Calculations on the etch step F2(g) → 2 F (together on a further Si), with the surface's Si-Si and Si-H parted, and Si-H formed (the first reaction of F2 near the Si-Si dimer bond of (*Si)2(*SiH)SiF) on Si(100)-(2×1), with one H on each dimer atom (1.18 nm² cell) with r2SCAN+rVV10 (remark: the saddle may be that of another motion) yield a F···F separation in the transition state, a bond that is broken of 1.42 Å and a lower bound on the imaginary-mode wavenumber of the transition state of 79 cm⁻¹.